Computed values

α-cristobalite SiO2(101) surface with 4.9 single silanol groups per nm², surface O atom (bonded to Si, and to Hf of the adsorbate; 0.3 Å below the adsorbate-free surface's top heavy atom) beside the adsorbed product of the step O-Hf(NEtMe)3* + H2Se → O-Hf(NEtMe)2(SeH)* + HNEtMe (earlier: Hf(NEtMe)4 binds at O-H and loses NEtMe as HNEtMe), areal coverage of 0.61 per square nanometer by r2SCAN ΔSCF on r2SCAN+rVV10 geometries (remark: its lab check passed, but had no case like this; the product may have lower forms) → core-level O 1s binding energy (from the vacuum level of the adsorbate-free surface, calibrated to one measured line) 536.37 eV, core-level O 1s binding-energy shift (relative to the substrate's own line) -1.60 eV, initial-state part of the O 1s shift (relative to the substrate's own line) -0.89 eV, final-state (screening) part of the O 1s shift (relative to the substrate's own line) -0.71 eV
non-crystalline Al2O3 carrying 7.2 fluorine atoms per nm² of surface, surface O atom (bonded to 3 Al; 2.3 Å below the surface's top heavy atom) by PBEsol ΔSCF on r2SCAN+rVV10 geometries (remark: its lab check passed, but had no case like this; one small patch, and a learned potential made the glass; the surface is metastable, as it has a lower form) → core-level O 1s binding energy (from the vacuum level, calibrated to one measured line) 538.73 eV, core-level O 1s binding-energy shift (relative to the substrate's own line) 0.99 eV